r²SCAN gives LaMgFeH$_{5}$ (space group Imm2, #44) a formation energy of -0.38 eV/atom. GGA-PBE gives HoTa$_{4}$C$_{5}$ (space group I4/m, #87) a density of 13.30 g/cm³, an energy above competing phases of 12 meV/atom and a states at Fermi level of 0.28 per eV per atom. r²SCAN predicts that Ge$_{5}$P$_{4}$ (space group C2/m, #12) has a magnetic moment of 0.00 μB/atom. r²SCAN gives nickel metasilicate (space group R-3, #148) a formation energy of -2.19 eV/atom. r2SCAN+rVV10 gives Ba$_{3}$Mn$_{2}$O$_{5}$(OH)$_{2}$ (space group C2, #5) a largest atomic moment of 3.11 μB, a magnetisation of 0.00 T and a lead of parallel spins over the best other order of -33 meV per magnetic atom. GGA-PBE gives Nd$_{3}$CoNi$_{2}$Ga$_{3}$ (space group P-62m, #189) a bulk modulus of 83 GPa. GGA-PBE predicts that Ho3NiPt2Ge3 (space group P-62m) (remark: 4f levels left out) has a calculated band gap of 0.00 eV. r2SCAN+U gives Sr$_{2}$MnReO$_{6}$ double perovskite a formation energy of -2.59 eV/atom. r2SCAN+rVV10 gives KTl$_{2}$VO$_{4}$ (space group P-1, #2) a magnetic moment of 0.00 μB/atom. r2SCAN+U fit to orders gives cobaltic fluoride (space group Pbam, #55) a magnon bandwidth by the fit to orders of 99 meV, a Curie-Weiss temperature by the fit to orders of -837 K, a magnon speed by the fit to orders of 34.6 km/s and a mean-field Néel temperature by the fit to orders of 760 K. GGA-PBE gives Li$_{2}$Cr$_{3}$S$_{6}$ (space group C2/m, #12) a magnetic moment of 0.00 μB/atom. r²SCAN gives Zr$_{2}$FeNi$_{3}$ (space group R-3m, #166) a formation energy of -0.30 eV/atom.